{"formula": "reaction Ti(N(CH3)2)2CpN* → Ti(N(CH3)2)2(Cp)* + N* on N/Ti-terminated TiN(100)", "xc": "rev-vdW-DF2", "remark": "a much lower path may exist; DFT didn't follow the whole path", "Ti-N bond length in the transition state (breaking bond) [Å]": 3.13, "ν‡ (magnitude of the imaginary frequency, fixed slab) [1/cm]": 115, "q_ads(TS), net Bader charge [e]": -0.93, "zero-point energy correction to the forward activation energy [eV]": 0.04}